Q: What does harmonic transition-state theory on r2SCAN+rVV10//rev-vdW-DF2 give for the reaction Si2H6* → 2 SiH3* on Ni/Si-terminated NiSi(111) precovered with 1.9 Me-amd per nm² (1.54 nm² cell, Me-amd: N,N'-dimethylacetamidinate) (remark: the same calculation in rev-vdW-DF2 missed its lab check on clean surfaces' barriers; an adsorbed state may be short-lived; the search may have missed a lower arrangement of the layer; the barrier may be far too high, as the top wasn't joined to the reactant; getting through the layer probably has a higher barrier; no saddle, as the path falls straight to the products)?
A: The decadic logarithm of the forward rate coefficient in s⁻¹ at 200 °C is 7.7, the decadic logarithm of the forward rate coefficient in s⁻¹ at 300 °C is 8.1 and the decadic logarithm of the forward rate coefficient in s⁻¹ at 400 °C is 8.4.

Q: What does harmonic transition-state theory on r2SCAN+rVV10//rev-vdW-DF2 give for the reaction Ir(C2H4)2(Cp)* → Ir(C2H4)2* + (Cp)* on Ir(111) precovered with 5.6 CO per nm² (1.61 nm² cell) (remark: the same calculation in rev-vdW-DF2 missed its lab check on clean surfaces' barriers; DFT didn't follow the whole path; may be too fast, as any rise to the separated fragments isn't counted)?
A: The decadic logarithm of the forward rate coefficient in s⁻¹ at 200 °C is 5.5, the decadic logarithm of the forward rate coefficient in s⁻¹ at 300 °C is 6.5 and the decadic logarithm of the forward rate coefficient in s⁻¹ at 400 °C is 7.2.

Task: estimate the harmonic transition-state theory on r2SCAN+rVV10//rev-vdW-DF2 result for Al(C2H5)3* → Al(C2H5)2* + C2H5* on the (110) face of NiAl, Al/Ni-terminated, with 2.4 acac nm⁻² preadsorbed (1.64 nm² cell, acac: acetylacetonate) (remark: the same calculation in rev-vdW-DF2 missed its lab check on clean surfaces' barriers; may be too fast, as any rise to the separated fragments isn't counted).
Answer: decadic logarithm of the forward rate coefficient in s⁻¹ at 200 °C -0.8, decadic logarithm of the forward rate coefficient in s⁻¹ at 300 °C 1.4, decadic logarithm of the forward rate coefficient in s⁻¹ at 400 °C 2.9 and log10 of the unblocked reaction probability per gas-surface encounter at 300 °C (no blocking by the layer) -8.4

Q: What does harmonic transition-state theory on r2SCAN+rVV10//rev-vdW-DF2 give for the elementary step TiF4(ads) + H(ads) → TiF3(ads) + HF(ads) on C54-TiSi2(111) (Si termination) precovered with 17.6 H nm⁻² (1.36 nm² cell) (remark: the same calculation in rev-vdW-DF2 missed its lab check on clean surfaces' barriers; the surface itself rearranges; the layer has a lower arrangement that the search missed; the barrier may be too high, as the path starts above the reactants' lowest state; the layer rearranges into a higher form than its reference, and a lower one may exist; the search may have missed a lower arrangement of the layer; may include a further rebuilding of the surface; a lower path, on which other bonds change too, may exist; the barrier may be too low, as DFT didn't follow the whole path; may be too fast, as any rise to the separated fragments isn't counted)?
A: The log10 k_fwd (s⁻¹ per site, unit coverages) at 200 °C is -19.0, the log10 k_fwd (s⁻¹ per site, unit coverages) at 300 °C is -13.7 and the log10 k_fwd (s⁻¹ per site, unit coverages) at 400 °C is -9.9.

Task: estimate the harmonic transition-state theory on optB88-vdW//rev-vdW-DF2 result for the reaction Rh(hfac)(CO)2* + O* → Rh(CF3C(O)CC(CF3)O)(CO)2* + OH* on Rh(211) precovered with 5.6 O per nm² (1.78 nm² cell, hfac: hexafluoroacetylacetonate) (remark: the same calculation in rev-vdW-DF2 missed its lab check on clean surfaces' barriers; the layer rearranges into a higher form than its reference, and a lower one may exist; may be too fast, as any rise to the separated fragments isn't counted).
Answer: log10 k_fwd (s⁻¹ per site, unit coverages) at 200 °C -7.8, log10 k_fwd (s⁻¹ per site, unit coverages) at 300 °C -4.1 and log10 k_fwd (s⁻¹ per site, unit coverages) at 400 °C -1.5

Task: estimate the harmonic transition-state theory on RPBE//rev-vdW-DF2 result for the reaction Ti(CH3)2Cp2* + H* → Ti(CH3)2(Cp)* + CpH* on Si-terminated TiSi(210) (axes b < c < a) (remark: the path may rise further; only an estimate, as no saddle converged).
Answer: log10 k_fwd (s⁻¹ per site, unit coverages) at 200 °C -1.8, log10 k_fwd (s⁻¹ per site, unit coverages) at 300 °C 0.8, log10 k_fwd (s⁻¹ per site, unit coverages) at 400 °C 2.7 and log10 kb (s⁻¹ per site, unit coverages) at 300 °C 5.3

Task: estimate the harmonic transition-state theory on rev-vdW-DF2 result for the dissociation of adsorbed BH3 into adsorbed BH2 and H on Cl-precovered Ru(0001) (6.9 Cl atoms per nm²) (1.02 nm² cell) (remark: this method missed its lab check on clean surfaces' barriers; the saddle has no imaginary mode on a rigid slab; the saddle is mainly another motion than the bond's breaking).
Answer: decadic logarithm of the forward rate coefficient in s⁻¹ at 200 °C 11.6, decadic logarithm of the forward rate coefficient in s⁻¹ at 300 °C 11.8, decadic logarithm of the forward rate coefficient in s⁻¹ at 400 °C 12.0 and log10 kb (s⁻¹ per site, unit coverages) at 300 °C 8.6

Task: estimate the harmonic transition-state theory on r2SCAN+rVV10//rev-vdW-DF2 result for the reaction Ta(CH3)3(NH)Cl2* + H* → Ta(CH3)2(NH)Cl2* + CH4* on N-terminated ε-TaN(10-11) (remark: the same calculation in rev-vdW-DF2 missed its lab check on barriers; the path may rise further; a lower path, on which other bonds change too, may exist; only an estimate, as no saddle converged).
Answer: log10 k_fwd (s⁻¹ per site, unit coverages) at 200 °C -6.4, log10 k_fwd (s⁻¹ per site, unit coverages) at 300 °C -2.8, log10 k_fwd (s⁻¹ per site, unit coverages) at 400 °C -0.3 and log10 kb (s⁻¹ per site, unit coverages) at 300 °C -12.0